formula & case & theory & result \\
\hline
intermediate state in Al-N bond cleavage by HCl(aq) in AlN modeled as the cluster Al(OH)2(H2O)-NH2 & 3 further explicit waters, etchant at 1 mol/L, its parts already together, a path on which the metal first binds the new group; at this point: with the bond whole and a new group other than water on the metal & ωB97M-V/SMD//B3LYP-D4 & Al-N Wiberg bond order (bond to the leaving group) 0.36; IAO charge on the central Al atom 1.35 e; intrinsic atomic orbital (IAO) charge of the departing nitrogen -0.80 e; Wiberg bond order of the new Al–Cl bond 0.69 \\
the first transition state in the aqueous cleavage of the Al-N bond of Al(OH)2(H2O)-NHAl(OH)2(H2O) (a cluster model of AlN) by HBr & 3 further explicit waters, etchant at 1 mol/L, its parts already together, a path on which the metal first binds the new group; at this point: Al-Br forms & ωB97M-V/SMD//B3LYP-D4 & Al-N Wiberg bond order (bond to the leaving group) 0.43; IAO charge on the central Al atom 1.39 e; intrinsic atomic orbital (IAO) charge of the departing nitrogen -1.05 e; Wiberg bond index (WBI) for the incipient Al–Br bond 0.34 \\
AlF2(H2O)-NHAl(OH)2(H2O) cluster model of AlN at the second transition state of Al–N cleavage by F⁻(aq) & 3 further explicit waters, etchant at 1 mol/L, a path on which the metal first binds the new group; at this point: Al-N breaks & ωB97M-V/SMD//B3LYP-D4 & Al-N Wiberg bond order (bond to the leaving group) 0.07; IAO charge on the central Al atom 1.63 e; intrinsic atomic orbital (IAO) charge of the departing nitrogen -1.10 e \\